DFT results

Compound	Symmetry	Theory	Result
CuSmO₃	Pm-3m, cubic	GGA-PBEsol	density of electronic states g(E) within roughly 0.2 eV on either side of the Fermi level 1.464 states/eV per atom; spin polarization around the Fermi energy 85.41 %; maximum spin magnetic moment on a single atom 5.108 Bohr magnetons
Rh₅Pd₃W	Imm2, orthorhombic	r²SCAN	calculated density 13.20 g/cm^3; ⟨dNN⟩ 2.668 Å; a 3.832 Å; b lattice parameter 8.188 Å; c-axis length 8.161 Å; mean W-site bond distance (CN = 12) 2.692 Å